First-principles data

tetragonal Sc$_{2}$NiGa (space group P4/mmm, no. 123) by DFT-r2SCAN -> distance between the nearest scandium and nickel atoms 2.74 Å, distance between the nearest scandium and gallium atoms 2.89 Å
triclinic Sr$_{2}$MgZn$_{2}$Sn$_{2}$(PO$_{4}$)$_{4}$ (space group P1, no. 1) by DFT-r2SCAN -> distance between the nearest phosphorus and oxygen atoms 1.51 Å, distance between the nearest magnesium and oxygen atoms 1.92 Å, distance between the nearest zinc and oxygen atoms 1.99 Å, distance between the nearest tin and oxygen atoms 2.10 Å, distance between the nearest strontium and oxygen atoms 2.43 Å
C15H20BrNO3 (space group P21) by r²SCAN+rVV10 -> distance between the nearest carbon and bromine atoms 1.90 Å
tetragonal Ho$_{5}$Au$_{2}$Sb (space group I4/mcm, no. 140) by DFT-r2SCAN -> distance between the nearest holmium and gold atoms 2.97 Å, distance between the nearest holmium and antimony atoms 3.22 Å
monoclinic Fr$_{2}$TlBr$_{3}$ (space group C2/m, no. 12) by r²SCAN+rVV10 -> distance between the nearest thallium and bromine atoms 3.36 Å, distance between the nearest francium and bromine atoms 3.55 Å
triclinic Cu$_{3}$TiF$_{8}$ (space group P1, no. 1) by r²SCAN+U -> distance between the nearest titanium and fluorine atoms 1.86 Å, distance between the nearest copper and fluorine atoms 1.89 Å
orthorhombic KSr$_{2}$GaO$_{4}$ (space group Cmcm, no. 63) by DFT-r2SCAN -> distance between the nearest gallium and oxygen atoms 1.81 Å, distance between the nearest strontium and oxygen atoms 2.43 Å, distance between the nearest potassium and oxygen atoms 3.03 Å
Sr3ScV2O9 (space group P-3m1) by r²SCAN+U -> distance between the nearest vanadium and oxygen atoms 1.85 Å, distance between the nearest scandium and oxygen atoms 2.06 Å, distance between the nearest strontium and oxygen atoms 2.73 Å
monoclinic CaAu$_{11}$In (space group C2/m, no. 12) by DFT-r2SCAN -> shortest Au–Au bond length 2.75 Å, distance between the nearest gold and indium atoms 2.76 Å, distance between the nearest calcium and gold atoms 3.28 Å
tetragonal Cu$_{2}$O$_{2}$F (space group I4/mmm, no. 139) by DFT-r2SCAN -> distance between the nearest copper and fluorine atoms 1.92 Å, distance between the nearest copper and oxygen atoms 1.94 Å
triclinic Ag$_{6}$MgMo$_{10}$O$_{33}$ (space group P1, no. 1) by r²SCAN+U -> distance between the nearest molybdenum and oxygen atoms 1.69 Å, distance between the nearest magnesium and oxygen atoms 1.98 Å, distance between the nearest silver and oxygen atoms 2.17 Å
KPu2SnCl8 (space group P2/m) by r²SCAN+U -> distance between the nearest plutonium and chlorine atoms 2.78 Å, distance between the nearest tin and chlorine atoms 2.82 Å, distance between the nearest potassium and chlorine atoms 3.06 Å
tetragonal Zr$_{2}$Ni$_{2}$Sn (space group P4$_{2}$/mnm, no. 136) by DFT-r2SCAN -> shortest Ni–Ni bond length 2.51 Å, distance between the nearest zirconium and nickel atoms 2.63 Å, distance between the nearest nickel and tin atoms 2.80 Å
rhombohedral YHO (space group R$\bar{3}$m, no. 166) by DFT-r2SCAN -> distance between the nearest yttrium and oxygen atoms 2.24 Å, distance between the nearest yttrium and hydrogen atoms 2.31 Å
monoclinic Ni$_{3}$Cr(PO$_{4}$)$_{4}$ (space group Pm, no. 6) by r²SCAN+U -> distance between the nearest phosphorus and oxygen atoms 1.50 Å, distance between the nearest chromium and oxygen atoms 1.90 Å, distance between the nearest nickel and oxygen atoms 1.90 Å
orthorhombic Eu$_{2}$BiInO$_{7}$ (space group Imma, no. 74) by DFT-r2SCAN -> distance between the nearest bismuth and oxygen atoms 2.08 Å, distance between the nearest indium and oxygen atoms 2.15 Å, distance between the nearest europium and oxygen atoms 2.27 Å